{"formula": "amorphous P0.9Ta0.1O2.5 on GaN", "xc": "dielectric-dependent PBE0", "remark": "a learned potential made the glass", "computed insulator band gap [eV]": 8.407}
{"formula": "amorphous Mg0.6Ta0.4O1.6 on 4H-SiC", "xc": "dielectric-dependent PBE0", "remark": "a learned potential made the glass", "computed insulator band gap [eV]": 6.568}
{"formula": "amorphous Al2Hf2O7 on AlGaAs2", "xc": "dielectric-dependent PBE0", "remark": "a learned potential made the glass; this method failed its lab check", "computed insulator band gap [eV]": 6.642}
{"formula": "a-Be0.9Ti0.1O0.94N0.1/GaN", "xc": "dielectric-dependent PBE0", "remark": "a learned potential made the glass", "computed insulator band gap [eV]": 6.117}